Computed values

Calculations on a vacuum-separated HfO₂ (011) slab containing 8 cation layers and constructed from the monoclinic structure (space group P21/c) (surface oxygen replaced by fluorine (2 F per O), 1 O exchanged per side per 37 Å²) with r2SCAN+rVV10 (remark: not checked against measurements) yield a Δd_1,2/d_bulk (cation layers counted from the surface, average of both surfaces) of -7.3 %, a Δd_2,3/d_bulk (cation layers counted from the surface, average of both surfaces) of 2.7 %, a Δd_3,4/d_bulk (cation layers counted from the surface, average of both surfaces) of -1.2 % and a Δd_4,5/d_bulk (cation layers counted from the surface, average of both surfaces) of 0.8 %.

Calculations on a slab model of the orthorhombic Pca21 ZrO₂ (110) surface (free-standing, 8 cation layers) (polar axis ∥ c, double-sided HCl adsorption at 1 per 37 Å² per face) with r2SCAN+rVV10 (remark: not checked against measurements) yield a Δd_1,2/d_bulk (cation layers counted from the surface, average of both surfaces) of -7.8 %, a Δd_2,3/d_bulk (cation layers counted from the surface, average of both surfaces) of 3.3 %, a Δd_3,4/d_bulk (cation layers counted from the surface, average of both surfaces) of -1.9 % and a Δd_4,5/d_bulk (cation layers counted from the surface, average of both surfaces) of 1.2 %.

With r2SCAN+rVV10, we obtain for a vacuum-separated Hf₀.₅Zr₀.₅O₂ (001) slab containing 6 cation layers and constructed from the monoclinic structure (space group P21/c) (layer-by-layer Hf/Zr alternation, 2 O-to-NH substitution(s) per surface in a 27 Å² cell) (remark: not checked against measurements; sensitive to the arrangement of H) a (d_1,2 − d_bulk)/d_bulk for cation planes numbered from the face with higher E_vac of -2.0 %, a (d_2,3 − d_bulk)/d_bulk for cation planes numbered from the face with higher E_vac of 1.3 %, a (d_3,4 − d_bulk)/d_bulk for cation planes numbered from the face with higher E_vac of 1.1 %, a (d_4,5 − d_bulk)/d_bulk for cation planes numbered from the face with higher E_vac of 1.0 % and a (d_5,6 − d_bulk)/d_bulk for cation planes numbered from the face with higher E_vac of -2.4 %.